* clean (100) surface of germanium with p(2×2) ordering of buckled dimers, Sn atom (in C6H18N3Sn; bonded to 3 N, and to Ge of the surface) of the adsorbed product of the step Sn(NMe2)4 → Sn(NMe2)3* + NMe2*, coverage 0.78 per nm²: HSE06 ΔSCF on r2SCAN+rVV10 geometries (remark: its lab check passed, but had no case like this; its calibration, in a metal, may not carry over; the product may have lower forms; less sure, as electrons probably drifted into a level that the hole pulls down) BE(Sn 3d5/2) relative to E_vac of the surface prior to adsorption (single-line experimental calibration) 491.66 eV
* clean (111) surface of copper, Sn atom (bonded to 4 O, and to Cu of the surface) of intact adsorbed Sn(OMe)4, coverage 1.14 per nm²: PBEsol ΔSCF on r2SCAN+rVV10 geometries (remark: its lab check passed, but had no case like this; partly dissociated, with a bond stretched by over 18%; its calibration, in a metal, may not carry over) Sn 3d5/2 core-level binding energy (CLBE, Fermi-level reference, aligned to one measured peak) 485.33 eV
* clean Si-Co-Si trilayer-terminated CoSi₂(111), Sn atom (bonded to 2 Cl, and to Si of the surface) of intact adsorbed SnCl4, coverage 0.91 per nm²: r2SCAN ΔSCF on r2SCAN+rVV10 geometries (remark: its lab check passed, but had no case like this; partly dissociated, with a bond stretched by over 18%; its calibration, in a metal, may not carry over; at best metastable, as a reacted form is lower) Sn 3d5/2 core-level binding energy (CLBE, Fermi-level reference, aligned to one measured peak) 486.28 eV
* hydroxylated rutile SnO2(110), with 4.7 terminal OH and 4.7 bridging OH per nm², Sn atom (in C2H8NOSn; bonded to O and N, and to 3 O of the surface) of the adsorbed product of the step (O)2Sn(NMe2)2* + H2O → (O)2Sn(NMe2)(OH)* + HNMe2 (earlier: Sn(NMe2)4 binds at O-H and loses NMe2 as HNMe2, then the grafted group loses NMe2 as HNMe2 to another O-H), coverage 0.78 per nm²: HSE06 ΔSCF on r2SCAN+rVV10 geometries (remark: its lab check passed, but had no case like this; one NMe2 had taken a further hydrogen beforehand, which the equation doesn't show; its calibration, in a metal, may not carry over; the product may have lower forms) BE(Sn 3d5/2) relative to E_vac of the surface prior to adsorption (single-line experimental calibration) 492.72 eV